First-principles data

## a-InGaZnO (In:Ga:Zn = 1:1:2), O atom (of a hydroxyl; neighbours Ga at 1.85 Å (which has 4 O), Zn at 2.20 Å (4 O), In at 2.22 Å (5 O); H at 1.015 Å; 1.01 Å from the defect) at interstitial H (charge +1; as a hydroxyl; nearest metals Ga at 2.5 Å, In at 2.7 Å, Zn at 2.7 Å, Zn at 2.7 Å and Zn at 2.9 Å)
r2SCAN ΔSCF results
remark: a learned potential made the glass; without the cell's charged background, about 0.2 eV higher per unit of positive charge
O 1s BE shift vs. mean O BE of the defect-free film: 1.49 eV

## amorphous In-Ga oxide (In:Ga = 1:5), O atom (neighbours Ga at 1.84 Å (which has 4 O), In at 2.13 Å (5 O), In at 2.18 Å (6 O); 2.51 Å from the defect) at an O vacancy (charge 0; the missing O was bonded to 1 In and 2 Ga; nearest metals Ga at 1.5 Å, Ga at 1.7 Å, In at 2.2 Å, Ga at 3.5 Å and Ga at 3.6 Å)
r2SCAN ΔSCF results
remark: not checked against measurements; a learned potential made the glass
O 1s BE shift vs. mean O BE of the defect-free film: -0.03 eV

## a-InGaZnO (In:Ga:Zn = 3:1:1), O atom (neighbours Zn at 1.90 Å (which has 4 O), In at 2.09 Å (3 O), In at 2.19 Å (6 O); 3.41 Å from the defect) at an O vacancy with one H 3.6 Å away (charge -1; as H on metal; the missing O was bonded to 3 In; the metals nearest to the vacant site are Ga at 1.7 Å, In at 1.7 Å, In at 2.3 Å, In at 3.1 Å and In at 3.1 Å)
r2SCAN ΔSCF results
remark: not checked against measurements; a learned potential made the glass; it may ionize in a larger cell; metals trap two of the electrons, and in HSE06 such forms are almost never as stable as charge +1; without the cell's charged background, about 0.2 eV higher per unit of positive charge
O 1s BE shift vs. mean O BE of the defect-free film: -0.75 eV

## interface model of monoclinic HfO$_2$(001) on a-SiO$_2$, O atom (bonded to 3 Si at 1.79 to 1.84 Å; 3.9 Å from the defect's centre; 4.8 Å into the amorphous SiO2 from the other interface) at an O vacancy (charge +2; 6.2 Å into the amorphous SiO2 from the interface) in a stack
PBEsol ΔSCF on HSE06 geometries results
remark: atoms' shifts narrowly missed their lab check; one small model of the interface; includes a wider rearrangement of the stack; not converged with the cell's size; includes this model's interface dipole
O 1s CLS vs. the average BE in the defect-free m-HfO$_2$ interior: 4.11 eV
initial-state component of the O 1s CLS vs. the mean line in the interior of pristine m-HfO$_2$: 2.96 eV
O 1s ΔBE, final-state part (ref. mean line inside defect-free m-HfO$_2$): 1.15 eV